Simulation summary

tetragonal B2CCeCo2 in No. 139 | r²SCAN | lattice constant a: 3.612 Å | c-axis lattice parameter: 9.971 Å | density: 7.446 g/cm³ | mean distance to the closest neighbouring atom: 1.871 Å | mean interatomic distance between cobalt and its 4 nearest neighbouring atoms: 2.049 Å
orthorhombic CdSeTeZn in No. 24 | r²SCAN | lattice constant a: 6.142 Å | lattice constant b: 6.160 Å | c-axis lattice parameter: 12.08 Å
rhombohedral CrMg2Mn3S8 in No. 166 | PBEsol | lattice constant a: 6.965 Å | c-axis lattice parameter: 17.31 Å
rhombohedral Cd7Se5Te2 in No. 160 | r²SCAN | lattice constant a: 4.424 Å | c-axis lattice parameter: 75.81 Å
monoclinic PdS4Sn in No. 10, silver substituting for palladium (Ag_Pd), with 12.5% silver | r2SCAN+D3(BJ) | lattice constant a: 5.415 Å | lattice constant b: 3.618 Å | c-axis lattice parameter: 6.226 Å | mean dopant-site bond length (CN = 6): 2.544 Å | atomic volume change ΔΩ/Ω_0: -0.861 %
rhombohedral S7SeSn3Ti in No. 160 | r²SCAN | lattice constant a: 7.453 Å | c-axis lattice parameter: 17.47 Å
SrMnIrP2 in I-4m2 | PBEsol | lattice constant a: 3.937 Å | c-axis lattice parameter: 11.17 Å | density: 7.607 g/cm³ | mean distance to the closest neighbouring atom: 2.473 Å | minimum nearest-neighbour distance: 2.283 Å
orthorhombic Cu2O3Sr in No. 65, scandium substituting for copper (Sc_Cu), 1 out of 12 | r²SCAN | lattice constant a: 3.943 Å | lattice constant b: 11.54 Å | c-axis lattice parameter: 3.501 Å | mean dopant-site bond length (CN = 4): 2.063 Å | atomic volume change ΔΩ/Ω_0: 0.167 %
orthorhombic CaO3Pd in No. 63 | r²SCAN | lattice constant a: 3.102 Å | lattice constant b: 9.844 Å | c-axis lattice parameter: 7.384 Å | density: 5.730 g/cm³ | mean distance to the closest neighbouring atom: 2.072 Å | mean interatomic distance between calcium and its 8 nearest neighbouring atoms: 2.427 Å
rhombohedral Hg2SeTe4Zn3 in No. 160 | HSE06 | lattice constant a: 4.409 Å | c-axis lattice parameter: 53.94 Å | density: 6.509 g/cm³ | mean distance to the closest neighbouring atom: 2.640 Å | minimum nearest-neighbour distance: 2.461 Å
hexagonal Ge3IrLa2 in No. 191, palladium substituting for iridium (Pd_Ir), 1 out of 4 | r²SCAN | lattice constant a: 8.560 Å | c-axis lattice parameter: 4.353 Å | mean dopant-site bond length (CN = 3): 2.468 Å | atomic volume change ΔΩ/Ω_0: 0.244 %
cubic AlV3 in No. 223, indium substituting for aluminum (In_Al), 1 out of 8 | r²SCAN | lattice constant a: 4.805 Å | mean dopant-site bond length (CN = 12): 2.785 Å | atomic volume change ΔΩ/Ω_0: 1.434 %
monoclinic Hf4S2Se5Te in No. 6, bismuth substituting for selenium (Bi_Se) (site 4 of 5), 1 out of 20 | r2SCAN+D3(BJ) | lattice constant a: 6.481 Å | lattice constant b: 3.736 Å | c-axis lattice parameter: 12.68 Å | mean dopant-site bond length (CN = 3): 3.020 Å | atomic volume change ΔΩ/Ω_0: 0.339 %
WP2 in C2/m, Sn substituting for W, 1 in 12 | r²SCAN | lattice constant a: 8.576 Å | lattice constant b: 3.272 Å | c-axis lattice parameter: 7.438 Å | mean dopant-site bond length (CN = 11): 2.865 Å | atomic volume change ΔΩ/Ω_0: 2.935 %
Sn5Si7 in Pmm2 | r²SCAN | lattice constant a: 4.160 Å | lattice constant b: 4.163 Å | c-axis lattice parameter: 17.86 Å
tetragonal indium metal in No. 139, substitutional vanadium, 1 out of 32 | r²SCAN (remark: doubtful: the k-mesh, or the interpolation on it, may be too coarse) | lattice constant a: 3.200 Å | c-axis lattice parameter: 5.019 Å